compound & space group & system & theory & remark & conduction-band effective mass [m_0] \\
\hline
FrLi2AgS2 & C2/m, #12 & - & r2SCAN & - & 0.46 \\
CaMgSbI & R-3m, #166 & 2D form, 1L & rMS-RPBEl & - & 0.26 \\
Cs3RbK2Sb2 & P3m1 & - & r2SCAN & - & 0.19 \\
B5As3Sb2 & C2 & - & LDA & - & 0.28 \\
FrZnI3 & Cmc21 & - & PBEsol & - & 0.28 \\
Mg3Pb4Se7 & C2/m, #12 & - & HSE12 & - & 0.23 \\
AlGa3PAs2Sb & P1 & - & r2SCAN & doubtful & 0.16 \\
NaCN & Pnma & - & LDA & doubtful & 1.62 \\